When CoSc6I10 (space group P-1) is calculated with r2SCAN+rVV10, the E_above_hull is 10 meV atom⁻¹, the E_coh is 3.87 eV per atom, the ρ is 4.87 g cm⁻³ and the formation energy with SOC is -1.217 eV per atom.
We ran r2SCAN+rVV10 on C₂₄H₂₄N₁₀O₈Zn (space group P-1) and found that its electron effective mass along a direction 17° from [10−1] is 0.69 mₑ, its effective electron mass at 17° to the b* axis is 3.8 mₑ and its electron effective mass along a direction 9° from [111] is 7.5 mₑ.
We ran DFT (r2SCAN) on Na₄GaCl₅ (space group C2/m) and found that its effective electron mass in the b direction is 0.98 mₑ, its electron effective mass m_e* at 6° from c is 3.3 mₑ and its conduction-band effective mass 6° off the bc-plane normal is 7.7 mₑ.
When HfTaGa (space group Ima2) is calculated with DFT (r2SCAN), the D(E_F) with spin-orbit interaction is 0.35 per eV per atom.